r²SCAN+rVV10 predicts that Sb$_3$O$_4$F$_7$ (P2$_1$/m, no. 11) has a cell volume per atom of 12.7 Å³/atom.
DFT-r2SCAN predicts that AlTaO4 (P2/c) has an E$_f$ of -3.20 eV atom⁻¹.
DFT-r2SCAN gives Zr5TaSb3 (Immm) a magnetic moment per atom of 0.00 μB/atom.
DFT-r2SCAN predicts that a (001) slab of RuAuAl$_2$ (P4/mmm, no. 123) has a surface energy γ of 1.41 J/m^2.
r²SCAN+rVV10 gives BiF$_5$ (Pnma, no. 62) an E$_f$ of -1.96 eV atom⁻¹.
DFT-r2SCAN predicts that interstitial H in Hf2GeSi3 (I-4m2) has a H binding energy (one added atom) of -1.16 eV, a volume change on inserting one H atom of 3.9 Å³ and a net spin moment change of the simulation cell after inserting one hydrogen atom of 0.00 Bohr magnetons.
DFT-HSE06 gives LaAu$_3$O$_6$ (C2/c, no. 15) a calculated electronic band gap of 2.67 eV.
the study of doping limits (r²SCAN+rVV10, against HSE06's band edges) predicts that W3SeS5 (C2/m) has an n-type Fermi-level pinning position below the conduction band edge of -1.09 eV.